Q: What does optB86b-vdW give for tetragonal AuGaI₄ [I4̄]?
A: The atomic volume is 37.3 Å³/atom.